Simulation summary

Q: What does DFT-r2SCAN give for a (110) slab of ZrCuGa in No. 216 (8.4 Å thick film)?
A: The mean distance to the nearest neighbour is 2.513 Å, the distance between the film's outermost nuclei is 6.326 Å and the shortest distance between two atoms is 2.467 Å.

Task: estimate the DFT (LDA) result for a (010) slab of Sc2NiAs in No. 38 (7.3 Å thick film) (remark: doubtful: it includes the strain energy of another functional's geometry).
Answer: surface energy 1.77 J/m²

Q: What does DFT (LDA) give for Ti4CoAg in No. 123?
A: The density of states within about 0.2 eV of the Fermi level is 0.783 states/eV per atom and the largest spin moment on one atom is 0.003 μB.

Q: What does DFT-PBEsol give for Sb4SiS8 in F-43m?
A: The formation energy is -0.35 eV per atom.

Q: What does DFT-r2SCAN give for a (001) slab of Sn3Sb2As in No. 139 (17.9 Å thick film)?
A: The surface energy is 0.28 J/m².

Task: estimate the HSE06+D3(BJ) result for Mo2SSe2Te in P-6m2.
Answer: computed widest gap near the Fermi level 0.525 eV and computed gap between filled and empty levels 0.525 eV

Q: What does DFT (LDA) give for a (11-20) slab of MgCo4Ga3 in No. 166 (10.1 Å thick film)?
A: The density of states within about 0.2 eV of the Fermi level is 0.916 states/eV per atom.

Q: What does DFT-HSE06 give for the (10-10) surface of Y3IrNi2Al3 in P-62m (18.1 Å film) (remark: doubtful: it includes the strain energy of another functional's geometry)?
A: The surface energy is 1.51 J/m².

Task: estimate the DFT-HSE06 result for a (11-20) slab of NaIBr2 in No. 194 (6.9 Å thick film).
Answer: mean distance to the nearest neighbour 2.757 Å, distance between the film's outermost nuclei 4.745 Å and shortest distance between two atoms 2.690 Å

Task: estimate the HSE12s result for an iridium atom occupying an iron lattice site in L12 Fe3Pt (1/24 substitution) (remark: doubtful: the run may have ended in a false, metastable or unconverged electronic or spin state).
Answer: density of states within about 0.4 eV of the Fermi level 0.347 states/eV per atom and spin polarisation near the Fermi level -48.67 %

Q: What does DFT-HSE06 give for a (010) slab of Cu2CdGeSTe3 in No. 8 (12.7 Å thick film)?
A: The surface energy is 0.39 J/m².

Q: What does rSCAN give for a (010) slab of orthorhombic BeSiN2 in No. 33 (11.5 Å thick film) (remark: doubtful: it includes the strain energy of another functional's geometry)?
A: The surface energy is 2.63 J/m².

Q: What does r²SCAN+D3(BJ) give for the neutral oxygen self-interstitial in ordered Sn0.75Si0.25O2 in No. 71 (36-atom supercell, referenced to the pure elements)?
A: The formation energy is 2.17 eV.

Q: What does DFT-PBEsol give for a (001) slab of Pd4P in No. 88 (8.3 Å thick film)?
A: The computed band gap is 0.00 eV.

Q: What does DFT-r2SCAN give for a neutral missing gallium atom (next to 7 Ga, 6 Ni and 1 Sc) in ScNi5Ga7 in No. 5 (supercell size: 26 atoms) (remark: doubtful: the average over energy may be far from the value at the Fermi level itself, and can even change the other way)?
A: The density of states within about 0.4 eV of the Fermi level is 0.431 states/eV per atom.

Q: What does DFT-r2SCAN give for a (100) slab of Nb2MoGa2 in No. 127 (10.1 Å thick film)?
A: The mean distance to the nearest neighbour is 2.593 Å, the distance between the film's outermost nuclei is 9.168 Å and the shortest distance between two atoms is 2.481 Å.